## Mo3PtS7Te in No. 6, -2.4% uniaxial strain along [100]
GFN1-xTB (tight binding) results
remark: doubtful: it relaxed to a cell whose proportions differ from the given one's by over 8%
strain energy Es: 3.640 meV/atom
axial stress under uniaxial loading (tensile positive): -2.595 GPa

## Nb2Pt2S6TeSe in No. 8
GFN1-xTB (tight binding) results
atomic volume: 16.8 Å³ per atom

## CaZrSiGeO7 in No. 1, -2.4% biaxial strain in the (001) plane, other dimensions held
HSE06+BSE results
binding energy E_bind of the lowest momentum-direct exciton: 0.999 eV
E_opt (first bright exciton): 5.704 eV
refractive index at λ = 589 nm from the Bethe–Salpeter equation: 1.917

## Be4RuGe in No. 216
r2SCAN meta-GGA results
density of states within about 0.2 eV of the Fermi energy: 0.145 states/eV per atom
shear modulus (VRH average): 73.70 GPa
Hill-averaged Young's modulus: 193.5 GPa
single-crystal elastic constant C11: 359.1 GPa
single-crystal elastic constant C12: 78.28 GPa
single-crystal elastic constant C44: 46.42 GPa